DFT results

According to AM05, the neutral In_Ca defect in CaIn2As2 [P63/mmc, hexagonal] (30-atom host supercell) (remark: doubtful) has a net spin moment of the cell of 0.000 μB and a largest spin moment on one atom of 0.000 μB. According to DFT (PBEsol), the neutral Al_Cu defect (site 2 of 2) in Cu3Al [P4/mmm, tetragonal] (copper-rich, 32 atoms/cell) (remark: doubtful) has a formation energy of 0.92 eV.